Simulation summary

crystal	symmetry	system	functional	remark	²⁷Al quadrupolar coupling constant [MHz]	spin density integrated over the atom's Voronoi cell [electrons]
θ-Al2O3	C2/m	Ga on Al's site next to Si on Al's site, charge 0, spin 1/2, on the Al site with 4 O at a mean 1.77 Å and the Al site with 4 O at a mean 1.77 Å, about C1 symmetry, nucleus: Al with 6 O at 1.80 to 2.02 Å, 3.28 Å from the atom with the most spin	r²SCAN on HSE06 geometries	this charge is never the stable one	-6.61	0.015
wurtzite AlN	-	point defect Zr_Al, charge 0, spin 1/2, about Cs symmetry, nucleus: Al with 4 N at 1.87 to 1.92 Å, 2.95 Å from the atom with the most spin, mean of 2 alike	PBEsol on HSE06 geometries	-	-4.09	0.023